Computed values

Crystal	Symmetry	Case	Method	Result
hexagonal TiCu	P-6m2, hexagonal	under 7.5 GPa	PW91	density of states within about 0.2 eV of the Fermi level 0.969 states/eV per atom; mean Fermi velocity 3.139 10⁵ m/s
rhombohedral Bi2CoAlO6	R3, rhombohedral	-	MACE-MPA-0 (machine-learned potential)	volume 12.2 Å³ per atom